First-principles data

Calculations on a (110)-oriented tetragonal Y₄ZnAl₃ surface in P4/mmm (film 12.4 angstroms in thickness) with HSEsol (remark: doubtful: it includes the strain energy of another functional's geometry) yield a surface energy of 1.3 J/m².
With r2SCAN, we obtain for a (110)-oriented tetragonal Mg₄TiPt₅ surface in P4/mmm (film 4.1 angstroms in thickness) a surface energy of 1.5 J/m².
Calculations on a (001)-oriented B1 thorium monocarbide surface (film 13.2 angstroms in thickness) with HSE06 (remark: doubtful: it includes the strain energy of another functional's geometry) yield a surface energy of 0.9 J/m².
Calculations on a (100)-oriented orthorhombic FeCo₅Ni₁₂ surface in Cmmm (film 10.4 angstroms in thickness) with r2SCAN yield a surface energy of 2.6 J/m².
With r2SCAN, we obtain for a (100)-oriented tetragonal Sn₄GeTe₅ surface in I4 (film 14.7 angstroms in thickness) a surface energy of 0.2 J/m².
With rev-vdW-DF2, we obtain for a (100)-oriented orthorhombic Ca₂Ni₂Zn surface in Immm (film 8.2 angstroms in thickness) (remark: doubtful: it includes the strain energy of another functional's geometry) a surface energy of 1.1 J/m².
With PBEsol, we obtain for a (11-20)-oriented rhombohedral BaRh₂Zn surface in R-3m (film 6.6 angstroms in thickness) a surface energy of 1.2 J/m².
With PBEsol, we obtain for a (10-10)-oriented rhombohedral AgCuF₆ surface in R-3 (film 4.5 angstroms in thickness) a surface energy of 0.4 J/m².
With HSE06, we obtain for a (11-20)-oriented trigonal Sr₃SSe₂ surface in P-3m1 (film 8.7 angstroms in thickness) a surface energy of 0.8 J/m².
With HSE06, we obtain for the (10-11) surface of Pd4Ag in R-3m (9.5 Å film) (remark: doubtful: it includes the strain energy of another functional's geometry) a surface energy of 1.4 J/m².
Calculations on a (100)-oriented tetragonal Ag₃SiTe₄ surface in I-42m (film 15.4 angstroms in thickness) with r2SCAN yield a surface energy of 0.4 J/m².
With r2SCAN+SOC, we obtain for a (110)-oriented cubic Fr₂TlRhF₆ surface in Fm-3m (film 6.5 angstroms in thickness) a surface energy of 0.3 J/m².
Calculations on a (100)-oriented monoclinic NbMoGe₄ surface in C2/m (film 12.5 angstroms in thickness) with PBEsol yield a surface energy of 1.6 J/m².
With r2SCAN, we obtain for a (010)-oriented monoclinic CdZn₂O₃ surface in Cc (film 5.0 angstroms in thickness) a surface energy of 1.1 J/m².
Calculations on a (010)-oriented beta-sodium gallate surface (film 7.2 angstroms in thickness) with SevenNet-0 (machine-learned potential) yield a surface energy of 1.0 J/m².
With PET-OMat-S (machine-learned potential), we obtain for a (101)-oriented tetragonal Cr₈Rh surface in I4/mmm (film 5.4 angstroms in thickness) a surface energy of 2.9 J/m².
Calculations on a (010)-oriented orthorhombic silver indium selenide surface (film 17.1 angstroms in thickness) with HSE06 yield a surface energy of 0.3 J/m².
With PET-OMat-S+D3(BJ) (machine-learned potential), we obtain for a (100)-oriented tetragonal Cs₂GeI₄ surface in I4/mmm (film 14.5 angstroms in thickness) a surface energy of 0.2 J/m².
With HISS, we obtain for a (100)-oriented monoclinic V₂Pd₅ surface in C2/c (film 12.1 angstroms in thickness) (remark: doubtful: it includes the strain energy of another functional's geometry) a surface energy of 1.4 J/m².
With HSE06, we obtain for the (100) surface of CaInO2Cl in C2/m (16.2 Å film) a surface energy of 0.8 J/m².
With vdW-DF-C09, we obtain for a (001)-oriented orthorhombic Ti₃MoRh surface in Cmcm (film 6.6 angstroms in thickness) (remark: doubtful: it includes the strain energy of another functional's geometry) a surface energy of 2.7 J/m².
Calculations on a (11-20)-oriented rhombohedral Zr₂TiVN₄ surface in R3m (film 7.7 angstroms in thickness) with r2SCAN+D3(BJ)-ATM yield a surface energy of 2.8 J/m².
With TM, we obtain for a (11-20)-oriented rhombohedral Cd₄ZnS₄Te surface in R3m (film 8.3 angstroms in thickness) (remark: doubtful: it includes the strain energy of another functional's geometry) a surface energy of 0.3 J/m².
Calculations on the (10-10) surface of KPbBi in P63mc (16.1 Å film) with PBEsol yield a surface energy of 0.5 J/m².
With r2SCAN+rVV10, we obtain for the (001) surface of NbMn4P2 in P42/mnm (7.2 Å film) (remark: doubtful: it includes the strain energy of another functional's geometry) a surface energy of 3.2 J/m².
Calculations on a (010)-oriented monoclinic InGaNAs surface in Cm (film 7.4 angstroms in thickness) with r2SCAN yield a surface energy of 0.3 J/m².
Calculations on a (10-11)-oriented rhombohedral VW₈Mo₄ surface in R-3m (film 11.4 angstroms in thickness) with PET-OMAD-S (machine-learned potential) yield a surface energy of 3.7 J/m².
Calculations on a (100)-oriented tetragonal BaSr₈Ca₄ surface in I4/m (film 22.1 angstroms in thickness) with SOGGA (remark: doubtful: it includes the strain energy of another functional's geometry) yield a surface energy of 0.5 J/m².
Calculations on a (100)-oriented monoclinic PdAu₂Zn₆ surface in C2/m (film 16.7 angstroms in thickness) with LDA (remark: doubtful: it includes the strain energy of another functional's geometry) yield a surface energy of 1.9 J/m².
Calculations on a (110)-oriented tetragonal Zr₄MnRh₃ surface in P4/mmm (film 4.6 angstroms in thickness) with MACE-MPA-0 (machine-learned potential) yield a surface energy of 1.4 J/m².
With PET-OMat-S (machine-learned potential), we obtain for the (11-20) surface of CsCaInBr6 in P312 (7.2 Å film) a surface energy of 0.1 J/m².
Calculations on a (110)-oriented orthorhombic In₂AlAs₃ surface in C222₁ (film 11.3 angstroms in thickness) with r2SCAN (remark: doubtful: it includes the strain energy of another functional's geometry) yield a surface energy of 0.9 J/m².